With LAK on r2SCAN geometries, we obtain for an O atom (bonded to 2 In, 1 Ga and 1 Zn; 2.79 Å from the defect) at interstitial H (charge -1; as H on metal; nearest metals In at 1.8 Å, Zn at 2.0 Å, Zn at 2.4 Å, Zn at 2.5 Å and In at 3.2 Å) in a-InGaZnO4 at a low density of 5.24 g/cm³ (remark: such values missed their lab check; a learned potential made the glass; usually not the lowest form at this charge) a quadrupole coupling C_Q of ¹⁷O of 3.81 MHz.